Calculated properties

When an O atom (neighbours Ga at 1.83 Å (which has 3 O), Ga at 1.86 Å (5 O), Zn at 1.99 Å (5 O); 2.77 Å from the defect) at an O vacancy with one H 2.5 Å away (charge 0; as H on metal; the missing O was bonded to 1 Ga and 2 Zn; the metals nearest to the vacant site are Ga at 1.7 Å, Zn at 1.8 Å, Zn at 2.2 Å, Ga at 3.5 Å and Zn at 3.6 Å) in reduced-density amorphous InGaZnO4 (ρ = 5.24 g cm⁻³) is calculated with DFT-r2SCAN (remark: not checked against measurements; a learned potential made the glass; this form is never the stable one in HSE06), the isotropic ¹⁷O hyperfine coupling is -39.2 MHz, the principal ¹⁷O hyperfine value (smallest in size) is -26.9 MHz, the principal ¹⁷O hyperfine value (middle in size) is -27.2 MHz and the principal ¹⁷O hyperfine value (largest in size) is -63.7 MHz.
When an O atom (neighbours Ga at 1.82 Å (which has 3 O), Zn at 1.93 Å (5 O), Zn at 1.94 Å (4 O); 2.26 Å from the defect) at an O vacancy holding one H (charge 0; as H on metal; the missing O was bonded to 2 Ga and 2 Zn; nearest metals Ga at 1.8 Å, Zn at 1.8 Å, Zn at 2.5 Å, Ga at 2.6 Å and Zn at 3.3 Å) in amorphous mixed oxide of indium, gallium and zinc in the atomic proportions 1:1:4 is calculated with HSE06 on r2SCAN geometries (remark: not checked against measurements; a learned potential made the glass; it may ionize in a larger cell; this form is never the stable one in HSE06), the isotropic ¹⁷O hyperfine coupling is -32.9 MHz, the principal ¹⁷O hyperfine value (smallest in size) is -15.9 MHz, the principal ¹⁷O hyperfine value (middle in size) is -16.2 MHz and the principal ¹⁷O hyperfine value (largest in size) is -66.6 MHz.